| Compound | Space group | Method | Result |
|---|---|---|---|
| Ta2Nb2Rh | I4/mmm | r2SCAN | unscreened plasma energy of the conduction electrons 4.84 eV; minimum unscreened plasma energy over polarizations 3.92 eV; lowest-energy plasmon 21.33 eV; −Re(ε)/Im(ε) at a wavelength of 633 nm 0.51; solar absorptance of an opaque sample 32 %; VLT (10 nm film) 18 % |
| Y4PtTeS2 | P2/m | r2SCAN | unscreened plasma energy of the conduction electrons 3.00 eV; minimum unscreened plasma energy over polarizations 2.50 eV; lowest-energy plasmon 15.64 eV; solar absorptance of an opaque sample 57 %; VLT (10 nm film) 57 %; width of the hyperbolic region 0.00 eV |